{"compound": "TiMn2", "space_group": "P63/mmc", "system": "(0001) surface", "method": "r2SCAN meta-GGA", "vacuum work function [eV]": 3.36}